First-principles data

Pca2_1 ZrO2 (100) slab in vacuum (6 cation layers), polar axis c, 1×2 cell, bare, doped with 1 Sr for Zr and 1 O vacancy per 51 Å² cell, dopants in the outermost cation layer
functional: r2SCAN+rVV10
remark: this method missed its lab check; the doped film is only metastable with the dopants in the middle
segregation energy from the film's middle (negative if favorable): -1.948 eV per Sr

free-standing (101) slab of tetragonal (P42/nmc) Hf0.5Zr0.5O2 with 6 cation layers, indexed on a 3.6 × 3.6 × 5.2 Å cell, Hf and Zr in alternate planes, bare, doped with 1 Sr for Hf and 1 O vacancy per 45 Å² cell, dopants in the outermost cation layer
functional: LDA on r2SCAN+rVV10 geometries
remark: the same calculation in r2SCAN+rVV10 missed its lab check; the doped film is only metastable; the doped film is only metastable with the dopants in the middle
segregation energy from the film's middle (negative if favorable): -3.082 eV per Sr